Computed values

HISS gives the (010) surface of IrP2 (space group P21/c) (8.7 Å film) (remark: doubtful) an electron work function of 5.17 eV.
HSE06 predicts that substitutional P on the Se site in a sheet of Sn₂Te₂Se (1 out of 7) has an electron work function of 4.90 eV.
r2SCAN gives a (100)-oriented surface of BaCuSn (space group P4/nmm) (9.4 Å thick film) an electron work function of 2.77 eV.
GAM predicts that a (001)-oriented surface of HfTa₅W₆ (space group Immm) (20.5 Å thick film) has an electron work function of 4.73 eV.
v2-sregTM gives a (101̄0)-oriented surface of CaLa₂Te₃ (space group P3̄m1) (15.5 Å thick film) an electron work function of 3.34 eV.
HSE06 predicts that a (110)-oriented surface of Sc₃In₂Te₆ (space group C2/m) (5.9 Å thick film) has an electron work function of 4.85 eV.
HSE06 gives a (10-10) film of ZrAuIn (about 12 Å thick (on the ordered crystal's own axes), with Ag for the outermost Au) an electron work function of 3.87 eV.
EV93 predicts that a (100) film of Zn2In3 (about 11 Å thick, with Ga for the outermost In) has an electron work function of 3.75 eV.
LDA gives a (112̄0)-oriented surface of Sc₄Pt₂AuAg (space group R3̄m) (9.3 Å thick film) an electron work function of 3.34 eV.
BLYP gives a (100)-oriented surface of W₂CoPt (space group I4/mmm) (9.4 Å thick film) an electron work function of 4.23 eV.
r2SCAN predicts that the (010) surface of MgNiIn (space group Pnma) (10.7 Å film) has an electron work function of 4.00 eV.
MS1 gives the (101) surface of Ir3Ga2Al (space group P4/mmm) (8.6 Å film) an electron work function of 4.28 eV.
PBEsol predicts that a (001)-oriented surface of Sr₃AgIn (space group Cmcm) (8.5 Å thick film) has an electron work function of 2.94 eV.
r2SCAN gives a (101̄0)-oriented slab of CaHgSn (thickness ≈ 8 Å, Cd substituted for the outermost Hg) an electron work function of 4.11 eV.
r2SCAN+rVV10 predicts that a (110)-oriented surface of LaPdIn₄ (space group Cmcm) (13.2 Å thick film) has an electron work function of 3.68 eV.
PBEsol gives a (101̄0)-oriented surface of Mg₃Y₃Cu₂Ga (space group P6̄2m) (12.9 Å thick film) an electron work function of 3.22 eV.